First-principles data

Crystal  Space group  Method  Magnetic moment [μ_B/atom]
Ba₂PrSbO₆  No. 148  PBEsol+SOC  0.2